[SevenNet-0 (machine-learned potential)] Al2LaLuO6 (P4/mmm): elastic constant C44 = 108.6 GPa
[PBE] hexagonal O3W (P6/mmm): calculated band gap = 0.62 eV [experimental value: O3W (hexagonal, P6/mmm): optical gap = 3.17 eV (nanostructure, hydrothermal nanosheet film grown with 20% ethanol, UV-Vis Tauc plot)]
[HSE06] BiNa6P (R-3m), +3.6% (0001) biaxial strain: calculated band gap = 0.34 eV
[PBEsol] Ge2NbSi2Ti (F222): volume = 14.9 Å³/atom
[PET-OMAD-S (machine-learned potential)] InN8Sc6Y (C2/m), +3% (001) biaxial strain, out-of-plane dimension fixed: energy relative to the unstrained cell = 28.48 meV/atom, mean in-plane stress, positive in tension = 12.04 GPa
[MACE-MPA-0 (machine-learned potential)] AlAs5Ga3In (C2), C2 chemical order, 40% hetero-pairs: formation energy = -0.34 eV/atom
[PBE] CGe3 (P3m1), shear strain of +1.12% between the [11-20] and [1-100] directions: density of states within about 0.2 eV of the Fermi level = 0.136 states/eV per atom, energy relative to the unstrained cell = 0.288 meV/atom, shear stress = 0.497 GPa
[PBE] B2S2Te (I4_1md), under 4.5 GPa: static dielectric constant = 9.6